Simulation summary

* Pd6Cu2Ag in P-6m2: r2SCAN principal EFG component Vzz at the Cu site -1.02 ×10²¹ V/m², EFG asymmetry parameter η at the Cu site 0.00, abs(CQ) for Cu 5.45 MHz, highest-frequency Cu NQR line 2.72 MHz, principal EFG component Vzz at the Ag site -1.81 ×10²¹ V/m², EFG asymmetry parameter η at the Ag site 0.00
* Cs₃TlMn₂Br₉ in #164: r2SCAN+U+rVV10 principal EFG component Vzz at the Tl site -1.60 ×10²¹ V/m², EFG asymmetry parameter η at the Tl site 0.00